| formula | symmetry | case | method | remark | result |
|---|---|---|---|---|---|
| InHg2LiSe2S2 | P-4, No. 81 | biaxially strained by +2% in the (001) plane, cell otherwise fixed | r2SCAN meta-GGA | - | hole effective mass mh* harmonically averaged over directions 0.340 m_0; total energy per atom referenced to zero strain 5.609 meV atom⁻¹; average in-plane normal stress (+ tensile, − compressive) 1.770 GPa |
| SnTiSr3O7 | I4mm, No. 107 | - | r2SCAN+rVV10 | - | hole effective mass mh* harmonically averaged over directions 1.443 m_0 |
| Sc5BiSe6Te3 | P3m1, No. 156 | - | TM | - | hole effective mass mh* harmonically averaged over directions 0.348 m_0 |
| Mg3Sr2BaO6 | C2, No. 5 | - | DFT (PBEsol) | - | hole effective mass mh* harmonically averaged over directions 2.845 m_0 |
| MgHg2ZnTe4 | Pmm2 | -3% uniaxial strain along [001] | DFT (PBEsol) | - | hole effective mass mh* harmonically averaged over directions 0.093 m_0; total energy per atom referenced to zero strain 2.221 meV atom⁻¹; σ_uniaxial (tensile > 0) -0.693 GPa |
| ScCa2TaO6 | Fm-3m | - | TPSS | doubtful | hole effective mass mh* harmonically averaged over directions 1.285 m_0 |
| indium fluoride | R-3c, No. 167 | - | mBJ | doubtful | hole effective mass mh* harmonically averaged over directions 2.610 m_0 |
| C18H14O2S2 | P-1, No. 2 | at a pressure of 1 GPa | SCC-DFTB+LJ (tight binding) | doubtful | hole effective mass mh* harmonically averaged over directions 4.215 m_0 |